Task: estimate the r²SCAN+U result for SrCo(SO4)2 (No. 148).
Answer: E_hull 24 meV atom⁻¹ and volumetric mass density 3.99 g/cm³

Task: estimate the r²SCAN+rVV10 result for Cd3PI2Br (No. 6).
Answer: stiffness matrix element C44 7.7 GPa, stiffness matrix element C55 3.1 GPa, stiffness matrix element C66 8.6 GPa, stiffness matrix element C15 -2.1 GPa, stiffness matrix element C25 -1.6 GPa and stiffness matrix element C35 -3.3 GPa

Task: estimate the r²SCAN result for Sr2PdSi3 (No. 69).
Answer: mean imaginary part of the interband dielectric function from 800 to 2500 nm 18

Task: estimate the r²SCAN result for TaW4Mo (No. 11).
Answer: hyperbolic window width 0.00 eV and mean imaginary part of the interband dielectric function from 800 to 2500 nm 30

Task: estimate the r²SCAN result for Y2InPb3 (No. 65).
Answer: ρλ along the worst axis 19.1 ×10⁻¹⁶ Ω m²

Task: estimate the r²SCAN result for AgCrNpO6 (P-31c).
Answer: mean atomic volume 12.5 A^3/atom

Q: What does HSE06 give for C5H9O4PS (Pna21)?
A: The computed band gap E_g is 6.76 eV.

Task: estimate the r²SCAN result for Li2HfTiRh2Ge2 (P-4m2).
Answer: conduction-band effective mass 0.96 m_0

Q: What does r²SCAN give for CaRuRhC2 (I-4m2)?
A: The mean atomic volume is 14.0 A^3/atom.

Task: estimate the r²SCAN+rVV10 result for Lu2CBr2 (No. 164).
Answer: principal EFG component V_zz at the Br site 5.62 ×10²¹ V/m², bromine electric field gradient (EFG) asymmetry parameter 0.00, absolute value of the nuclear quadrupole coupling constant of bromine 41.9 MHz and highest-frequency Br NQR line 21.0 MHz

Task: estimate the r²SCAN result for orthorhombic calcium difluoride.
Answer: electron occupation of the 2p subshell per fluorine atom 5.8 and occupied F 2p band center relative to the valence band maximum -1.14 eV

Task: estimate the r²SCAN result for K6AgF12 (No. 148).
Answer: ⟨V_Bader⟩(K) 19.4 Å^3, ⟨V_Bader⟩(Ag) 12.9 Å^3 and ⟨V_Bader⟩(F) 17.0 Å^3